Computed values

crystal	system	theory	remark	result
V_O-2H complex in a-InGaZnO with In:Ga:Zn = 1:1:4	site-averaged	DD-PBE0	a learned potential made the glass; not checked against measurements	reaction energy per H of filling the vacancy from H2 gas (negative if favourable) (charge 0 when empty and 0 when filled, Fermi level at the conduction band minimum) 0.03 eV; reaction energy per H of filling the vacancy from H2 gas (negative if favourable) (charge +2 when empty and 0 when filled, Fermi level at the conduction band minimum) -0.56 eV
O vacancy holding one H in amorphous Ga-Zn oxide (Ga:Zn = 1:2)	site-averaged	HSE06 (relaxed in HSE06)	a learned potential made the glass; not checked against measurements	reaction energy per H of filling the vacancy from H2 gas (negative if favourable) (charge 0 when empty and +1 when filled, Fermi level at the conduction band minimum) -0.04 eV; reaction energy per H of filling the vacancy from H2 gas (negative if favourable) (charge +2 when empty and +1 when filled, Fermi level at the conduction band minimum) -1.12 eV
substitutional hydrogen on an oxygen site, H_O, in amorphous indium gallium zinc oxide (In:Ga:Zn = 1:4:1)	site-averaged	DD-PBE0	a learned potential made the glass; not checked against measurements	reaction energy per H of filling the vacancy from H2 gas (negative if favourable) (charge 0 when empty and +1 when filled, Fermi level at the conduction band minimum) 0.29 eV; reaction energy per H of filling the vacancy from H2 gas (negative if favourable) (charge +2 when empty and +1 when filled, Fermi level at the conduction band minimum) -1.34 eV
oxygen vacancy containing a single hydrogen atom, low-density amorphous InGaZnO₄, 5.24 g/cc	averaged over 3 sites with Ga2Zn1 surroundings	HSE06 hybrid DFT	a learned potential made the glass; not checked against measurements	reaction energy per H of filling the vacancy from H2 gas (negative if favourable) (charge 0 when empty and +1 when filled, Fermi level at the conduction band minimum) -0.24 eV; reaction energy per H of filling the vacancy from H2 gas (negative if favourable) (charge +2 when empty and +1 when filled, Fermi level at the conduction band minimum) -0.80 eV
O vacancy holding one H in amorphous In-Zn oxide (In:Zn = 1:5)	site-averaged	r2SCAN meta-GGA	a learned potential made the glass; not checked against measurements	reaction energy per H of filling the vacancy from H2 gas (negative if favourable) (charge 0 when empty and +1 when filled, Fermi level at the conduction band minimum) -0.91 eV; reaction energy per H of filling the vacancy from H2 gas (negative if favourable) (charge +2 when empty and +1 when filled, Fermi level at the conduction band minimum) -0.27 eV
substitutional hydrogen on an oxygen site, H_O, in amorphous indium gallium zinc oxide (In:Ga:Zn = 10:1:1)	site-averaged	HISS	a learned potential made the glass; not checked against measurements	reaction energy per H of filling the vacancy from H2 gas (negative if favourable) (charge 0 when empty and +1 when filled, Fermi level at the conduction band minimum) -0.46 eV; reaction energy per H of filling the vacancy from H2 gas (negative if favourable) (charge +2 when empty and +1 when filled, Fermi level at the conduction band minimum) -0.51 eV
an O vacancy holding one H in amorphous In-Sn-Zn oxide (In:Sn:Zn = 3:1:2)	mean over sites	HSE06 hybrid DFT	a learned potential made the glass; not checked against measurements	reaction energy per H of filling the vacancy from H2 gas (negative if favourable) (charge 0 when empty and +1 when filled, Fermi level at the conduction band minimum) -0.59 eV; reaction energy per H of filling the vacancy from H2 gas (negative if favourable) (charge +2 when empty and +1 when filled, Fermi level at the conduction band minimum) 0.04 eV
substitutional hydrogen on an oxygen site, H_O, in amorphous indium gallium zinc oxide (In:Ga:Zn = 1:1:2)	site-averaged	HISS	a learned potential made the glass; not checked against measurements	reaction energy per H of filling the vacancy from H2 gas (negative if favourable) (charge 0 when empty and +1 when filled, Fermi level at the conduction band minimum) -0.03 eV; reaction energy per H of filling the vacancy from H2 gas (negative if favourable) (charge +2 when empty and +1 when filled, Fermi level at the conduction band minimum) -0.97 eV
O vacancy holding two H in amorphous In-Ga oxide (In:Ga = 1:2)	site-averaged	HSE06 (relaxed in HSE06)	a learned potential made the glass; not checked against measurements	reaction energy per H of filling the vacancy from H2 gas (negative if favourable) (charge 0 when empty and 0 when filled, Fermi level at the conduction band minimum) 0.14 eV; reaction energy per H of filling the vacancy from H2 gas (negative if favourable) (charge +2 when empty and 0 when filled, Fermi level at the conduction band minimum) 0.04 eV
an O vacancy holding two H in amorphous In-Ga oxide (In:Ga = 2:1)	mean over sites	r2SCAN meta-GGA	a learned potential made the glass; not checked against measurements; only 4 of 8 sites gave a value	reaction energy per H of filling the vacancy from H2 gas (negative if favourable) (charge 0 when empty and 0 when filled, Fermi level at the conduction band minimum) 0.14 eV; reaction energy per H of filling the vacancy from H2 gas (negative if favourable) (charge +2 when empty and 0 when filled, Fermi level at the conduction band minimum) 0.70 eV
an O vacancy holding one H in amorphous In-Zn oxide (In:Zn = 2:1)	mean over 4 sites with 4 In around the site	HSE06 hybrid DFT	a learned potential made the glass; not checked against measurements	reaction energy per H of filling the vacancy from H2 gas (negative if favourable) (charge +2 when empty and +1 when filled, Fermi level at the conduction band minimum) 0.22 eV
an O vacancy holding one H in amorphous In-Ga-Zn oxide (In:Ga:Zn = 3:2:1)	mean over 4 sites with 2 In + 1 Ga + 1 Zn around the site	HSE06 hybrid DFT	a learned potential made the glass; not checked against measurements	reaction energy per H of filling the vacancy from H2 gas (negative if favourable) (charge 0 when empty and +1 when filled, Fermi level at the conduction band minimum) -0.75 eV; reaction energy per H of filling the vacancy from H2 gas (negative if favourable) (charge +2 when empty and +1 when filled, Fermi level at the conduction band minimum) -0.21 eV
an O vacancy holding one H in amorphous Ga-Zn oxide (Ga:Zn = 1:1)	mean over 5 sites with 1 Ga + 3 Zn around the site	HSE06 hybrid DFT	a learned potential made the glass; not checked against measurements	reaction energy per H of filling the vacancy from H2 gas (negative if favourable) (charge 0 when empty and +1 when filled, Fermi level at the conduction band minimum) -0.08 eV
an O vacancy holding two H in amorphous In-Ga-Zn oxide (In:Ga:Zn = 2:1:3)	mean over sites	DD-PBE0	a learned potential made the glass; not checked against measurements	reaction energy per H of filling the vacancy from H2 gas (negative if favourable) (charge 0 when empty and 0 when filled, Fermi level at the conduction band minimum) 0.18 eV; reaction energy per H of filling the vacancy from H2 gas (negative if favourable) (charge +2 when empty and 0 when filled, Fermi level at the conduction band minimum) 0.06 eV
an O vacancy holding two H in amorphous In-Zn oxide (In:Zn = 1:1)	mean over sites	HISS	a learned potential made the glass; not checked against measurements	reaction energy per H of filling the vacancy from H2 gas (negative if favourable) (charge 0 when empty and 0 when filled, Fermi level at the conduction band minimum) 0.16 eV; reaction energy per H of filling the vacancy from H2 gas (negative if favourable) (charge +2 when empty and 0 when filled, Fermi level at the conduction band minimum) 0.17 eV
an O vacancy holding one H in amorphous In-Ga oxide (In:Ga = 1:5)	mean over sites	r2SCAN meta-GGA	a learned potential made the glass; not checked against measurements	reaction energy per H of filling the vacancy from H2 gas (negative if favourable) (charge 0 when empty and +1 when filled, Fermi level at the conduction band minimum) -0.29 eV; reaction energy per H of filling the vacancy from H2 gas (negative if favourable) (charge +2 when empty and +1 when filled, Fermi level at the conduction band minimum) -0.74 eV